Simulation summary

barium nickel tin antimonide BaNi2SnSb [P4/nmm], (100) face, 4.5 Å film by HSE => calculated bandgap 0.0 eV
YPdNiIn [F-43m] by GGA-PBEsol => calculated bandgap 0.0 eV
ZrNb2C2, (100) film, about 10 Å thick (on the ordered crystal's own axes), with B for the outermost C by HSE => calculated bandgap 0.0 eV
CuOSSc [P4/nmm] by r²SCAN (remark: doubtful: the cells may differ in a second way, such as a distortion that only some of them made, so their differences needn't come from the stated change) => calculated bandgap 1.8 eV
strontium iridium gallium germanide SrIr4Ga2Ge4 [I-42m], (001) face, 13.4 Å film by HSE => calculated bandgap 0.0 eV
La3P2S [P-3m1], (11-20) face, 10.5 Å film by HSE => calculated bandgap 0.0 eV
Co3Ge3PdSi [Cm] by GGA-PBEsol => calculated bandgap 0.0 eV
beryllium zinc telluride BeZn2Te3, thin (100)-oriented layer, about 8 Å thick ({110} on the underlying cubic axes) by HSE => calculated bandgap 2.7 eV
Au-Ag-In compound AuAgIn [I4mm], (110) face, 15.2 Å film by HSE => calculated bandgap 0.0 eV
BeSe3Te2Zn4 [Imm2], (100) face, 8.1 Å film by GGA-PBEsol => calculated bandgap 1.7 eV
Ir-Pt compound Ir3Pt [R-3m], (11-20) face, 5.5 Å film by DFT-LDA => calculated bandgap 0.0 eV
palladium zinc arsenide Pd8Zn2As [Immm], (001) face, 19.7 Å film by SG4 => calculated bandgap 0.0 eV
tungsten chromium boride WCrB2 [I41md] by HISS => calculated bandgap 0.0 eV
cubic calcium metagermanate perovskite by DFT-LDA => calculated bandgap 1.2 eV
Ni2PTe2 [P63/mmc], atomically thin sheet, 3 layers by HSE06+D3(BJ) => calculated bandgap 0.0 eV
Pt-Ag compound Pt2Ag3 [I4/mmm], (001) face, 10.3 Å film by r²SCAN => calculated bandgap 0.0 eV
As3BiS6 [P21/m], atomically thin sheet, 2 layers by HSE06+D3 => calculated bandgap 1.4 eV
laurionite-type HIOSr, (110) face, 9.2 Å film by HSE => calculated bandgap 4.4 eV
Hf-Co-Al compound HfCoAl2 [Cmcm], (001) face, 6.6 Å film by HSE => calculated bandgap 0.0 eV
TaPd [P4/mmm], (110) surface, 11.8 Å film by DFT-LDA => calculated bandgap 0.0 eV
Pt3S2TeSe3, sheet by AM05 => calculated bandgap 1.1 eV
Mg-Y-Ga compound MgY2Ga2 [P4/mbm], (100) face, 14.6 Å film by r²SCAN+rVV10 => calculated bandgap 0.0 eV
Sr-Pt-Au-Al compound SrPtAuAl5 [Imm2], (100) face, 4.1 Å film by HSE => calculated bandgap 0.0 eV
zirconium ruthenium silicide Zr3Ru2Si4 [C2/m], (010) face, 8.0 Å film by HSE12 => calculated bandgap 0.0 eV
AlBGaP3 [Imm2] by TPSSh => calculated bandgap 1.4 eV
chromium gallium selenide CrGaSe3 [Cmc21], atomically thin sheet, 2 layers by DFT-LDA => calculated bandgap 0.5 eV
scandium palladium germanide ScPd6Ge2 [P-62m] by HISS => calculated bandgap 0.0 eV
Co-Pd-Ni compound Co3PdNi2 [P4/mmm], (101) face, 9.8 Å film by HISS => calculated bandgap 0.0 eV
Pd2SSeTe2 [P3m1], atomically thin sheet, 1 layer by HSE06+D3(BJ) => calculated bandgap 0.0 eV
Sc3SiN, (100) film, about 9 Å thick (on the ordered crystal's own axes), with Ga for the outermost Sc by HSE03+SOC => calculated bandgap 0.0 eV
Zn5In2Te8 [I-4m2] by DFT-LDA => calculated bandgap 0.6 eV
AlInPSb [Cc] by GW (G0W0@r²SCAN) => calculated bandgap 1.7 eV